First-principles data

crystal	system	theory	remark	EB(F 1s) (adsorbate-free surface E_vac = 0, calibrated to one experimental line) [eV]
fluorinated monoclinic HfO2(001) surface with 7.6 bridging F atoms per nm²	F atom (in C5HF6O2; bonded to C; F-C 1.33 Å; one of 3 alike) of reacted hexafluoroacetylacetone (enol) (split into C5HF6O2 (on Hf) and H (on O)), surface concentration Γ = 0.95 nm⁻²	HSE06 ΔSCF on r2SCAN+rVV10 geometries	its lab check passed, but had no case like this; one of several forms of this termination; the surface is metastable, as it has a lower form; other products may be lower	693.87